Computed values

When LuAuGe [P63mc] is calculated with PET-MAD-S 1.6 (machine-learned potential), the heat of formation is -0.79 eV/atom.

We ran DFT (PBE) on LuAlO3 [P3m1, #156] and found that its heat of formation is -3.10 eV/atom.